Simulation summary

When B on C's site next to Mg on Si's site in 4H-SiC (P63mc) (4H polytype, charge 0, spin 1/2, on the hexagonal site of Si and the quasi-cubic site of C, about C1 symmetry, nucleus: B with 3 Si at 1.93 Å and 1 Mg at 2.29 Å, part of the defect, 3.6 Å from the atom with the most spin) is calculated with r2SCAN on HSE06 geometries (remark: this charge is never the stable one), the e²qQ/h for ¹¹B is 5.13 MHz and the spin-up minus spin-down electron count in the atom's Voronoi cell is 0.019 electrons.
We ran PBEsol on r2SCAN geometries on vacancy-assisted Y migration in tetragonal CuAl2 (copper dialuminide) (I4/mcm) (Al-site substitutional–vacancy pair, vacancy also on the Al site) (remark: not checked against measurements; an upper bound; activation energies built on it missed their lab check) and found that its activation energy for migration within the (110) plane is 2.12 eV, its E_m (3D), upper bound is 2.62 eV and its E_saddle,max (solute hops) − E_min (solute–vacancy pair) is 1.76 eV.
When an O atom (bonded to 2 Si at 1.62 to 1.63 Å with an angle of 137°; 3.5 Å from the defect's centre; 3.0 Å into the amorphous SiO2 from the interface) at a Si dangling bond (backed by three Si, a centre of the Pb family) with added NH2 (charge 0; 0.1 Å into the amorphous SiO2 from the interface) in a stack of SiO2/Si(001) (model 3) is calculated with HSE06 ΔSCF (remark: atoms' shifts narrowly missed their lab check; one small model of the interface), the O 1s core-level shift with respect to the mean binding energy in the interior of a-SiO2 without the defect is -0.09 eV.
We ran r2SCAN+rVV10 on SiH2Cl2 on β-Si3N4(0001) with 6.0 Cl and 6.0 NH per nm² (associative (non-dissociative) adsorption at 0.67 nm⁻²) and found that its net charge of the adsorbed species by Bader partitioning is 0.00 e and its adsorption-induced vacuum level shift is -0.20 eV.
When an O atom (bonded to 2 In and 1 Ga at 1.84 to 2.10 Å) in amorphous In-Ga-Zn-O (In:Ga:Zn = 3:2:1) (defect-free, melt-quenched sample 4) is calculated with r2SCAN with semicore states (remark: such values missed their lab check; a learned potential made the glass; the sign means little, as η is near 1), the ¹⁷O NMR quadrupolar coupling parameter C_Q is 4.52 MHz.
We ran r2SCAN+rVV10 on monolayer SnTe (SnS type) (at +1% biaxial strain, in a form that is relaxed from a start with the two planes slid opposite ways, and the metals close together between the chalcogens, on the polar form's lattice) (remark: not checked against measurements) and found that its E − E_polar is 159.37 meV per 4-atom cell.
We ran optB86b-vdW on a bilayer of α-In2Se3-type In2S3 (fourfold side up) on α-In2Se3-type In2S3 (fourfold side down) sliding from AbBcA BcAaB to AbBcA CaBbC stacking (atomic planes listed from the bottom, A/B/C for anions and a/b/c for cations) (remark: not checked against measurements; this method probably binds layers somewhat too strongly) and found that its interlayer binding energy (in AbBcA BcAaB stacking) is 20.11 meV/Å².
We ran r2SCAN molecular dynamics on the recoil ejection of CuN from the surface of copper (111) (clean starting surface, added nitrogen coverage 6.1 nm⁻²) (kick along the outward normal to the group CuN as a whole with ligands that it shared with its neighbours, which has 5 Cu-Cu, 1 Cu-N and 3 N-Cu bonds to the surface and whose Cu is outermost, 0.66 nm² cell at 0 K) (remark: this method missed its lab check on differences between elements' cohesive energies; the threshold for a recoil of one of its atoms alone could be quite different) and found that its threshold recoil energy (at which the Cu leaves as Cu) is 8.23 eV.
We ran DFT-r2SCAN on Zr at the La position neighboring N at the O position (ZrLa–NO) in hexagonal lanthana (P-3m1) (lowest-energy configuration for each charge state) (remark: not checked against measurements) and found that its relaxation volume of the defect with charge 0 is -3.8 Å3, its strain derivative of the formation energy in charge state 0 under tensile biaxial strain in the (001) plane is 77 meV/% and its ∂E_form/∂ε for [100] uniaxial loading with free lateral relaxation, tensile strain positive, charge 0 is 15 meV/%.
When a free-standing wurtzite (P6_3mc) AlN(10-10) slab with 6 cation layers (p(3×2), clean surfaces, 1 Ga on Al sites per 92 Å², dopants in the top cation layer) is calculated with r2SCAN+rVV10 (remark: not checked against measurements), the solution energy (taking up wurtzite GaN and giving off wurtzite AlN) is -0.295 eV per Ga and the change in vacuum-level offset upon doping (face nearer the dopants minus far face) is 0.04 eV.
When a single magnesium atom on the (111) face of palladium is calculated with transition-state theory on RPBE with PBEsol's prefactor (remark: the same calculation in r2SCAN+rVV10 missed its lab check on barriers; the slab's magnetism may be an artefact; only a scale, as the barrier is under 3 kT), the hopping rate per path in the easiest direction at 25 °C is 1.5e+11 s⁻¹, the hopping rate per path in the easiest direction at 100 °C is 2.8e+11 s⁻¹, the hopping rate per path in the easiest direction at 250 °C is 5.5e+11 s⁻¹ and the hopping rate per path in the easiest direction at 400 °C is 8e+11 s⁻¹.
We ran DFT (LDA) on perovskite SrZrO3 with 1 Zr replaced by C in a supercell of 8 formula units (stress-free, space group P1, pseudocubic axes a ≤ b ≤ c) (remark: not checked against measurements) and found that its length of lattice vector a is 4.040 Å, its b lattice parameter is 4.041 Å, its cell parameter along the c axis is 4.062 Å, its volume per f.u. is 66.28 Å3, its average cation–anion–cation bond angle between linked octahedra is 152.5 ° and its maximum deviation of the cell angles from 90° is 1.3 °.
We ran LAK on r2SCAN geometries on an In atom (bonded to 5 O; 3.01 Å from the defect) at an O vacancy holding one H (charge +1; as H on metal; the missing O was bonded to 3 In and 1 Zn; nearest metals In at 2.2 Å, In at 2.5 Å, Zn at 2.5 Å, In at 2.5 Å and In at 3.0 Å) in amorphous In-Ga-Zn oxide (In:Ga:Zn = 1:3:6) (remark: such values missed their lab check, which had only other elements; a learned potential made the glass) and found that its C_Q (e²qQ/h) of ¹¹⁵In is -182 MHz.
We ran r2SCAN on HSE06 geometries on an O-on-N antisite defect neighboring Al at the Si position (ON–AlSi) in orthorhombic Si2N2O (disilicon dinitride oxide) (Cmc21) (-1 charge state, S = 1/2, symmetry close to C1) (remark: this charge is never the stable one) and found that its total net spin on aluminum atoms is 0.00 electrons, its total net spin on nitrogen atoms is 0.21 electrons, its total net spin on oxygen atoms is 0.14 electrons and its total net spin on silicon atoms is 0.65 electrons.
We ran harmonic transition-state theory on RPBE//rev-vdW-DF2 on cleavage of SiHCl3* into SiHCl2* + Cl* on a CoSi2(111) slab terminated by Si and pre-covered by 1.3 diisopropylacetamidinate per nm² (1.49 nm² cell, iPr-amd: N,N'-diisopropylacetamidinate) and found that its log₁₀(k_−1/s⁻¹), reverse step, per site with θ = 1 for each reacting adsorbate, T = 300 °C is -4.1 and its log10(reaction probability per collision from the gas) at 300 °C, site blocking by the layer ignored is -25.1.
When hydrogen interstitial in a-SnO2 (156-atom supercell, sample 4) is calculated with DFT-HSE06 (remark: a learned potential made the glass; the activation energy is too high, to judge by measurements on In-Ga-Zn oxides), the effective long-range hopping barrier with the deepest site as energy zero, charge +1 is 1.18 eV.
We ran rev-vdW-DF2 on the reaction HfCl* + H* → Hf* + HCl* on Hf/N-terminated HfN(100) (remark: this method missed its lab check; freeing the products takes more than this barrier; a lower minimum lies just before the saddle; only an estimate, as no saddle converged; a reactant or product has no intact minimum) and found that its E_TS − E_IS, with the reactants adsorbed separately as the initial state is 3.24 eV.
We ran r2SCAN on r2SCAN+rVV10 geometries on Zr-doped 2H-MoTe2 (P63/mmc) with 4.17% of Mo sites substituted (5.4×10²⁰ cm⁻³) (bulk van der Waals crystal, ordered neutral dopants, lattice fixed at undoped-host r2SCAN+rVV10 values, mm2 (C2v) site, without spin-orbit coupling) (remark: not checked against measurements; another form is close in energy, and other methods may prefer it; its carriers are neither clearly free nor bound) and found that its dopant-induced energy shift of the lowest level arising from conduction-band-edge splitting in the majority-spin channel is -0.207 eV, its spectral weight carried by the lowest component of the split majority-spin conduction band edge is 15 %, its doping-induced shift of the second-lowest sublevel of the split conduction band edge (majority spin) is 0.004 eV, its second-lowest split CB-edge level spectral weight, majority spin is 35 %, its majority-spin doping-induced shift of the third-lowest split conduction band edge level is 0.062 eV and its majority-spin spectral weight of the third-lowest level of the split bottom of the conduction band is 41 %.
When F bound to a monovacancy in hexagonal Co (cobalt) (P63/mmc) (FM, F coordinated by 9 Co) is calculated with RPBE (remark: not checked against measurements), the interstitial F–vacancy binding energy without zero-point correction (positive = attractive) is 2.70 eV and the interstitial F–vacancy binding energy including zero-point energy (positive = attractive) is 2.73 eV.
We ran DD-r2SCAN on Al on Si's site next to N on O's site in ZrSiO4 (I41/amd) (in its lowest form at each charge) (remark: the supercell may bias an open shell's anisotropy; not checked against measurements) and found that its algebraically smallest eigenvalue of P_ij, the elastic dipole tensor, in the +3 charge state with E_F at the valence-band edge (positive if the crystal expands) is 1.0 eV, its middle principal elastic dipole moment at charge +3, Fermi level at VBM (sign convention: positive expands the crystal) is 11.6 eV and its maximum principal elastic dipole, charge +3, E_F − E_VBM = 0 (positive for expansion) is 21.2 eV.
We ran RPBE on diffusion of the interstitial C along the Σ7 (321)[-111] symmetric tilt grain boundary in CsCl-type RuAl (remark: not checked against measurements) and found that its migration energy barrier in the [-111] direction is 1.58 eV, its migration energy barrier in the [1-45] direction is 2.16 eV, its lowest-direction migration energy relative to bulk is 0.03 eV and its migration barrier in the easiest direction minus the bulk's, plus the segregation energy is -1.12 eV.
When Ta migration by the interstitial mechanism in ZrB2 (P6/mmm) is calculated with DFT-r2SCAN (remark: not checked against measurements; may not be converged with the cell's size), the solution energy at the highest saddle point, relative to bulk Ta is 14.97 eV.
We ran DFT-r2SCAN on an O atom (bonded to 1 In, 1 Ga and 2 Zn; 3.16 Å from the defect) at an O vacancy holding one H (charge +1; as H on metal; the missing O was bonded to 2 In and 1 Ga; nearest metals In at 2.1 Å, In at 2.3 Å, Ga at 2.7 Å, Zn at 3.0 Å and Ga at 3.2 Å) in amorphous In-Ga-Zn oxide (In:Ga:Zn = 2:1:3) (remark: not checked against measurements; a learned potential made the glass; includes a lasting rearrangement of the glass; without the cell's charged background, about 0.2 eV higher per unit of positive charge; with the core hole its sign may differ) and found that its initial-state ΔBE(O 1s) vs. the O mean in the defect-free film is 0.66 eV and its change in the atom's initial-state O 1s binding energy on introducing the defect is 0.12 eV.
We ran LDA on r2SCAN+rVV10 geometries on a T-phase (P42/nmc) ZrO2 (101) film with 6 layers of metal ions and vacuum on both sides (indexed on a 3.6 × 3.6 × 5.2 Å cell, with 2 H2O taken up on each face, doped with 1 Ge for Zr per 45 Å² cell, dopants in the second cation layer) (remark: the same calculation in r2SCAN+rVV10 missed its lab check) and found that its segregation energy of Ge from the film's middle, negative if favorable is -0.693 eV per Ge.